First-principles data

[rev-vdW-DF2] van der Waals stack of 5 WSe2 sheets in the order AbA, CaC, AcA, CaC, AbA, sites lettered from the bottom, anions in capitals (remark: not checked against measurements): lattice constant (fixed at the lone layer's) = 3.299 Å, interlayer binding energy (per interface) = 22.78 meV/Å², electrostatic potential step (vacuum above minus below) = 0.0 mV, out-of-plane 2D polarization (positive upward) = 0.000 pC/m
[r2SCAN+rVV10] a stack of WS2, MoS2 and WS2 (bottom to top) in AbA CaC AcA stacking, sites lettered from the bottom, anions in capitals, strained to a common lattice (remark: not checked against measurements): lattice constant = 3.173 Å, biaxial strain of the WS2 layer = -0.02 %, biaxial strain of the MoS2 layer = 0.05 %, interlayer binding energy (per interface) = 22.16 meV/Å², electrostatic potential step (vacuum above minus below) = 54.0 mV, out-of-plane 2D polarization (positive upward) = 0.478 pC/m
[r2SCAN+rVV10] 7-layer stack of BN in Ab Bc Ca Ab Bc Ca Ab stacking, sites lettered from the bottom, anions in capitals: lattice constant (fixed at the lone layer's) = 2.498 Å, electrostatic potential step (vacuum above minus below) = 739.1 mV, out-of-plane 2D polarization (positive upward) = 6.544 pC/m
[LDA] bilayer of α-In2Se3-type In2S3 (fourfold side down) sliding from AbBcA BaAcB to AbBcA CbBaC stacking, sites lettered from the bottom, anions in capitals (remark: not checked against measurements; a layer's own planes slip at some shifts, so it may keep its form only by symmetry): lattice constant (fixed at the lone layer's) = 3.824 Å
[r2SCAN+rVV10] stack of α-In2Se3-type Ga2Se3 (fourfold side up), α-In2Se3-type Ga2Se3 (fourfold side down) and α-In2Se3-type Ga2Se3 (fourfold side up) (bottom to top) in AcBbA BcCaB CbAaC stacking, sites lettered from the bottom, anions in capitals (remark: not checked against measurements): lattice constant (fixed at the lone layer's) = 3.776 Å, magnitude of the electrostatic potential step across a lone α-In2Se3-type Ga2Se3 layer on this lattice = 1.285 V, interlayer binding energy (per interface) = 16.19 meV/Å², electrostatic potential step (vacuum above minus below) = 1308.1 mV, out-of-plane 2D polarization (positive upward) = 11.582 pC/m
[LDA] an antiparallel bilayer of ZrSe2 sliding from AbC AcB to AbC BaC stacking, under a vertical pressure of 4 GPa, sites lettered from the bottom, anions in capitals (remark: not checked against measurements): lattice constant (fixed at the lone layer's) = 3.709 Å, change in the electrostatic potential step (vacuum above minus below) = -265.1 mV, switchable 2D polarization (half the magnitude of the change in the vertical dipole per area) = 1.173 pC/m, sliding barrier = 34.10 meV per unit cell, sliding barrier per area = 2.862 meV/Å², peak interlayer shear stress = 670 MPa
[r2SCAN+rVV10] 5-layer stack of MoS2 in AbA BcB AbA BaB CbC stacking, sites lettered from the bottom, anions in capitals: lattice constant (fixed at the lone layer's) = 3.171 Å
[optB86b-vdW] stack of two antiparallel SnSe2 monolayers slipping from the AbC AcB to the AbC BaC stacking sequence, at +2% biaxial strain, sites lettered from the bottom, anions in capitals (remark: not checked against measurements): lattice constant (fixed at the lone layer's with this strain) = 3.908 Å, change in the electrostatic potential step (vacuum above minus below) = -73.5 mV, switchable 2D polarization (half the magnitude of the change in the vertical dipole per area) = 0.325 pC/m, 2D elastic constant C11 of one layer = 53.3 N/m, 2D elastic constant C12 of one layer = 11.4 N/m
[rev-vdW-DF2] a stack of WSe2, MoSe2 and WSe2 (bottom to top) in AbA CaC AcA stacking, sites lettered from the bottom, anions in capitals, strained to a common lattice (remark: not checked against measurements): lattice constant = 3.297 Å, interlayer binding energy (per interface) = 22.76 meV/Å², electrostatic potential step (vacuum above minus below) = 53.1 mV, out-of-plane 2D polarization (positive upward) = 0.470 pC/m
[optB86b-vdW] a parallel bilayer of MoSe2 sliding from AbA BcB to AbA CaC stacking, under a vertical pressure of 2 GPa, sites lettered from the bottom, anions in capitals (remark: not checked against measurements): lattice constant (fixed at the lone layer's) = 3.291 Å, change in the electrostatic potential step (vacuum above minus below) = 154.9 mV, switchable 2D polarization (half the magnitude of the change in the vertical dipole per area) = 0.686 pC/m, 2D elastic constant C11 of one layer = 116.4 N/m, 2D elastic constant C12 of one layer = 25.3 N/m
[LDA] van der Waals stack of 5 WS2 sheets in the order AbA, CaC, AcA, CaC, AbA, sites lettered from the bottom, anions in capitals (remark: not checked against measurements): lattice constant (fixed at the lone layer's) = 3.131 Å, electrostatic potential step (vacuum above minus below) = 0.0 mV, out-of-plane 2D polarization (positive upward) = 0.000 pC/m
[r2SCAN+rVV10] 4-layer stack of H-MoTe2 in AbA CaC AbA BaB stacking, sites lettered from the bottom, anions in capitals: lattice constant (fixed at the lone layer's) = 3.536 Å
[r2SCAN+rVV10] stack of α-In2Se3 (fourfold side down), α-In2Se3 (fourfold side down) and α-In2Se3 (fourfold side up) (bottom to top) in AbBcA CbBaC AcBbA stacking, sites lettered from the bottom, anions in capitals (remark: not checked against measurements): lattice constant (fixed at the lone layer's) = 4.028 Å, magnitude of the electrostatic potential step across a lone α-In2Se3 layer on this lattice = 1.364 V
[optB86b-vdW] parallel-aligned van der Waals bilayer of HfSe2 atop GaSe undergoing the AbbA BcA to AbbA CaB sliding transition, sites lettered from the bottom, anions in capitals, strained to a common lattice (remark: not checked against measurements): lattice constant = 3.751 Å, change in the electrostatic potential step (vacuum above minus below) = 97.7 mV, switchable 2D polarization (half the magnitude of the change in the vertical dipole per area) = 0.432 pC/m
[optB86b-vdW] 3-layer stack of WSi2N4 in AbBcBbA CaAbAaC AcCbCcA stacking, sites lettered from the bottom, anions in capitals (remark: not checked against measurements): lattice constant (fixed at the lone layer's) = 2.908 Å, interlayer binding energy (per interface) = 28.77 meV/Å², electrostatic potential step (vacuum above minus below) = -141.0 mV, out-of-plane 2D polarization (positive upward) = -1.248 pC/m
[optB86b-vdW] 4-layer stack of GaSe in AbbA BccB CaaC AbbA stacking, sites lettered from the bottom, anions in capitals (remark: not checked against measurements): lattice constant (fixed at the lone layer's) = 3.773 Å, interlayer binding energy (per interface) = 18.73 meV/Å², electrostatic potential step (vacuum above minus below) = -70.6 mV, out-of-plane 2D polarization (positive upward) = -0.625 pC/m
[r2SCAN+rVV10] a 4-layer stack of InSe in AbbA BccB AbbA BaaB stacking, sites lettered from the bottom, anions in capitals: lattice constant (fixed at the lone layer's) = 4.005 Å
[optB86b-vdW] bilayer of MoSSe (S-Mo-Se from the bottom) on WSe2 sliding from AbA BaB to AbA CbC stacking, sites lettered from the bottom, anions in capitals, strained to a common lattice (remark: not checked against measurements): lattice constant = 3.260 Å, change in the electrostatic potential step (vacuum above minus below) = -18.9 mV, switchable 2D polarization (half the magnitude of the change in the vertical dipole per area) = 0.083 pC/m
[rev-vdW-DF2] stack of two antiparallel PtSe2 monolayers slipping from the AbC AcB to the AbC BaC stacking sequence, under a vertical pressure of 2 GPa, sites lettered from the bottom, anions in capitals (remark: not checked against measurements): lattice constant (fixed at the lone layer's) = 3.713 Å, change in the electrostatic potential step (vacuum above minus below) = -214.7 mV, switchable 2D polarization (half the magnitude of the change in the vertical dipole per area) = 0.950 pC/m, 2D elastic constant C11 of one layer = 71.7 N/m, 2D elastic constant C12 of one layer = 19.9 N/m